Calculations on an In atom (bonded to 5 O; to 6 O without the defect; 2.28 Å from the defect) at an O vacancy (charge +2; the missing O was bonded to 2 In and 1 Zn; nearest metals Zn at 2.2 Å, In at 2.3 Å, In at 2.4 Å, Zn at 2.7 Å and In at 3.0 Å) in a-In–Ga–Zn–O with cation ratio In:Ga:Zn = 3:1:2 with LAK on r2SCAN geometries (remark: such values missed their lab check, which had only other elements; a learned potential made the glass; includes a lasting rearrangement of the glass; the sign means little, as η is near 1) yield a ¹¹⁵In NMR quadrupolar coupling parameter C_Q of -147 MHz.

Calculations on a freestanding (100)-oriented Hf₀.₅Zr₀.₅O₂ thin film 6 cation layers thick, cut from the ferroelectric orthorhombic Pca2_1 phase (c-axis polar, Hf and Zr planes alternating, 1×2 supercell, no adsorbates, 1 Ca replacing Hf plus 1 O vacancy per 51 Å² cell, dopants in the mid-film layers) with PBEsol on r2SCAN+rVV10 geometries (remark: not checked against measurements; the doped film is only metastable; includes a rearrangement of a face) yield a solution energy per Ca from rock-salt (B1) CaO, precipitating monoclinic HfO₂ of 1.039 eV per Ca.

With LAK on r2SCAN geometries, we obtain for an O atom (bonded to 4 In; 3.75 Å from the defect) at interstitial H (charge -1; as a hydroxyl; nearest metals Ga at 2.5 Å, In at 2.7 Å, In at 2.9 Å, In at 2.9 Å and In at 2.9 Å) in a-In–Ga–Zn–O with cation ratio In:Ga:Zn = 10:1:1 (remark: such values missed their lab check; a learned potential made the glass; metals trap two of the electrons, and in HSE06 such forms are almost never as stable as charge +1) a ¹⁷O quadrupole coupling constant (C_Q) of 1.93 MHz.

Calculations on an F atom (in F5W; bonded to W; one of 5 alike) of the adsorbed product of the step O-H* + WF6 → O-WF5* + HF on AlN(10-10) surface with every topmost Al capped by one OH and every topmost N by one H (1.08 nm⁻² coverage) with r2SCAN on r2SCAN+rVV10 geometries (remark: the surface is metastable, as it has a lower form; the product may have lower forms) yield a ground-state q_Bader(F) of -0.62 e, a F Bader charge (core-hole state, incl. hole charge) of 0.04 e, a core-hole-induced increase in the adsorbate's Bader electron count (overestimates CT) of 0.17 and a difference between the highest and lowest initial-state F 1s shifts of like atoms of 0.78 eV.

Calculations on the Sn-decorated Σ7(321)/[-111] STGB in bcc-Mo (taking the place of molybdenum atoms, 1.08 solute atoms per square nanometre) with r2SCAN yield a shortest Sn–Mo interatomic distance of 2.78 Å, a Q_Bader of solute Sn of -0.18 e and an additional expansion perpendicular to the boundary plane vs. the clean boundary of 0.04 Å.

Calculations on a normal Al-O bond in the near-interface region of Al₂O₃ on Si(001) (1.8 Å into the amorphous Al2O3 from interface 1, the upper (001) face of Si against Al2O3, total charge 0, reaction: Al-O + H2O → Al-OH + H-O) with r2SCAN+rVV10 (remark: one path at one site in one model; an end point may not be fully relaxed; not checked against measurements) yield a ΔE_FS vs. neutral site + H₂O(g) of -0.72 eV.

With DD-RSH-CAM, we obtain for the Fe(Al) defect in ordered AlSb₀.₇₅As₀.₂₅ in P-43m (chemically ordered alloy) (remark: spin-orbit coupling matters here, and is left out; less sure for a partly filled d or f shell; this method missed its lab check) a (0/-) level relative to the valence band maximum of 0.22 eV and a (0/-) level's depth below the conduction band minimum of 1.25 eV.

Calculations on Si substituting for Al near the a-Al₂O₃/a-InGa₃Zn₂O₈ interface (z = 1.9 Å into a-Al₂O₃ (z = 0 at interface 2), bonding neighbors: 4 O) with HSE06 (remark: one site in one model) yield a net spin magnetic moment in charge state +1 of 0.00 μ_B, a shortest bond length of the Si atom, to O, charge state +1 of 1.581 Å and a partial charge of the silicon atom from intrinsic atomic orbitals, charge state +1 of 1.78 e.